An N atom (in C8H20MoN3; bonded to C and Mo; accepting an H bond from O; one of 2 alike) of the adsorbed product of the step O-Mo(NtBu)2(NMe2)* + NH3 → O-Mo(NtBu)2(NH2)* + HNMe2 (earlier: Mo(NtBu)2(NMe2)2 binds at O-H and loses NMe2 as HNMe2) on OH-terminated α-cristobalite SiO₂(101) bearing 4.9 single Si–OH groups per square nanometer (areal coverage of 0.61 per square nanometer) was studied in HSE06 ΔSCF on r2SCAN+rVV10 geometries (remark: not checked against measurements; the product may have lower forms), where its core-level N 1s binding-energy shift (relative to N bonded to C and Mo in gaseous Mo(NtBu)2(NMe2)2) equals 0.90 eV.
Within HSE06 ΔSCF on r2SCAN+rVV10 geometries, an N atom (bonded to 2 C and Si, and to Hf of the surface) of intact adsorbed SiMe3(NMe2) on HfO₂ (amorphous, 6.7 surface OH per nm²) (areal coverage of 0.84 per square nanometer) (remark: not checked against measurements; one small patch, and a learned potential made the glass) is found to have a core-level N 1s binding-energy shift (relative to N bonded to 2 C and Si in gaseous SiMe3(NMe2)) of -0.23 eV.
Within r2SCAN ΔSCF, the O-O pair (Oᵢ–Oᵢ) in beta-Si₃N₄ (space group P6₃/m, hexagonal) (charge -2, on the N site with 3 Si at 1.73 to 1.74 Å, atom: N with 1 N at 1.45 Å and 2 Si at 1.67 to 1.90 Å, part of the defect) (remark: such values missed their lab check) is found to have a core-level N 1s binding-energy shift (relative to the mean over N's sites in the perfect crystal) of -1.32 eV, an initial-state part of the N 1s shift (relative to the mean over N's sites in the perfect crystal) of -1.27 eV and a final-state (screening) part of the N 1s shift (relative to the mean over N's sites in the perfect crystal) of -0.05 eV.
An N atom (bonded to 2 C and Sn, and to Ru of the surface; one of 2 alike) of intact adsorbed Sn(NMe2)4 on bare Ru(0001) slab (areal coverage of 0.99 per square nanometer) was studied in PBEsol ΔSCF on r2SCAN+rVV10 geometries (remark: not checked against measurements; partly dissociated, with a bond stretched by over 18%; at best metastable, as a reacted form is lower), where its core-level N 1s binding-energy shift (relative to N bonded to 2 C and Sn in gaseous Sn(NMe2)4, after adding the adsorbate-free surface's work function) equals -0.56 eV.
The Ga-vacancy pair (Ga_Al–V_N) in 2H-AlN (charge +1, atom: N with 3 Al at 1.88 to 1.90 Å and 1 Ga at 1.96 Å, 2.0 Å from the defect) was studied in r2SCAN ΔSCF (remark: such values missed their lab check), where its core-level N 1s binding-energy shift (relative to the perfect crystal) equals 0.43 eV, its initial-state part of the N 1s shift (relative to the perfect crystal) equals 0.71 eV and its final-state (screening) part of the N 1s shift (relative to the perfect crystal) equals -0.28 eV.